When Sn at infinite dilution in monoclinic vanadium selenide V5Se4 [C2/m] is calculated with r2SCAN (remark: it replaces Se; with a chemical potential of -2.12 eV for the replaced atom), the ΔH_sol (elemental solute reference) is 0.64 eV.

When As at infinite dilution in orthorhombic titanium copper germanide TiCuGe [Pnma] is calculated with r2SCAN (remark: it replaces Ge; with a chemical potential of -0.27 eV for the replaced atom), the ΔH_sol (elemental solute reference) is -0.59 eV.

When As at infinite dilution in tetragonal yttrium disilicide is calculated with r2SCAN (remark: it replaces Si; with a chemical potential of 0.0 eV for the replaced atom), the ΔH_sol (elemental solute reference) is 0.07 eV.

We ran r2SCAN on the dilute point defect Zr_Ti in cubic Ti4C3N [Pm-3m] (remark: with a chemical potential of -2.0 eV for the replaced atom) and found that its ΔH_sol (elemental solute reference) is -1.48 eV.

When Si at infinite dilution in wurtzite-stannite Ag2HgSnSe4 is calculated with r2SCAN+rVV10 (remark: it replaces Sn; with a chemical potential of -1.24 eV for the replaced atom), the ΔH_sol (elemental solute reference) is -1.42 eV.

We ran r2SCAN on a dilute Co solute in V2GaC [P63/mmc] (remark: it replaces Ga; with a chemical potential of -0.66 eV for the replaced atom) and found that its ΔH_sol (elemental solute reference) is 0.36 eV.

We ran r2SCAN on Ag at infinite dilution in fct iron platinum (remark: it replaces Fe; with a chemical potential of -0.43 eV for the replaced atom) and found that its ΔH_sol (elemental solute reference) is 0.59 eV.

We ran r2SCAN on Pd at infinite dilution in orthorhombic tricobalt boride [Pnma] (remark: it replaces Co; with a chemical potential of 0.0 eV for the replaced atom) and found that its ΔH_sol (elemental solute reference) is 0.36 eV.

When the dilute point defect La_W in CrB-type tungsten monoboride is calculated with r2SCAN (remark: with a chemical potential of -0.35 eV for the replaced atom), the ΔH_sol (elemental solute reference) is 4.75 eV.

We ran r2SCAN on a dilute Cu solute in ScPd2Ga [Fm-3m] (remark: it replaces Pd; with a chemical potential of -0.85 eV for the replaced atom) and found that its ΔH_sol (elemental solute reference) is 0.18 eV.

When Ti at infinite dilution in hexagonal Mn3Sn is calculated with r2SCAN (remark: it replaces Mn; with a chemical potential of 0.0 eV for the replaced atom), the ΔH_sol (elemental solute reference) is -0.69 eV.

When Si at infinite dilution in trigonal palladium ditelluride [P-3m1] is calculated with r2SCAN+rVV10 (remark: it replaces Pd; with a chemical potential of -1.05 eV for the replaced atom), the ΔH_sol (elemental solute reference) is 0.01 eV.

We ran r2SCAN on Nb at infinite dilution in hexagonal intermetallic Ti3Rh2In3 [P-62m] (remark: it replaces Ti; with a chemical potential of -0.44 eV for the replaced atom) and found that its ΔH_sol (elemental solute reference) is 0.39 eV.

When Si at infinite dilution in tetragonal Sr2Cr3As2O2 [I4/mmm] is calculated with r2SCAN (remark: it replaces As; with a chemical potential of -1.06 eV for the replaced atom), the ΔH_sol (elemental solute reference) is 0.37 eV.

When a dilute Sc solute in NiZnSb [F-43m] is calculated with r2SCAN (remark: it replaces Zn; with a chemical potential of -0.22 eV for the replaced atom), the ΔH_sol (elemental solute reference) is -1.89 eV.

We ran r2SCAN on a dilute S solute in Nb5Se4 [I4/m] (remark: it replaces Se; with a chemical potential of -1.76 eV for the replaced atom) and found that its ΔH_sol (elemental solute reference) is -2.22 eV.

When In at infinite dilution in L10 CoPt [P4/mmm] is calculated with r2SCAN (remark: it replaces Co; with a chemical potential of -0.1 eV for the replaced atom), the ΔH_sol (elemental solute reference) is -0.51 eV.

When a dilute Rh solute in orthorhombic NiGe [Pnma] is calculated with r2SCAN (remark: it replaces Ni; with a chemical potential of -0.53 eV for the replaced atom), the ΔH_sol (elemental solute reference) is -1.14 eV.

When P at infinite dilution in cubic aluminum titanium nitride AlTi7N8 [Fm-3m] is calculated with r2SCAN (remark: it replaces N; with a chemical potential of -2.84 eV for the replaced atom), the ΔH_sol (elemental solute reference) is 1.74 eV.

When a dilute Mn solute in BaIr2Si2 [P21/c] is calculated with r2SCAN (remark: it replaces Si; with a chemical potential of -1.85 eV for the replaced atom), the ΔH_sol (elemental solute reference) is 0.28 eV.

We ran r2SCAN on a dilute Sn solute in Mo2C [P-31m] (remark: it replaces Mo; with a chemical potential of -0.02 eV for the replaced atom) and found that its ΔH_sol (elemental solute reference) is 2.86 eV.

We ran r2SCAN on a dilute F solute on S's site in Ni2Ta9S6 [P-62m] (remark: with a chemical potential of -2.06 eV for the replaced atom) and found that its ΔH_sol (elemental solute reference) is -2.50 eV.

We ran r2SCAN on Y at infinite dilution in D019 Mn3Ge (remark: it replaces Mn; with a chemical potential of -0.05 eV for the replaced atom) and found that its ΔH_sol (elemental solute reference) is 0.95 eV.

We ran r2SCAN on Cu at infinite dilution in gamma titanium aluminide (remark: it replaces Al; with a chemical potential of -0.74 eV for the replaced atom) and found that its ΔH_sol (elemental solute reference) is -0.09 eV.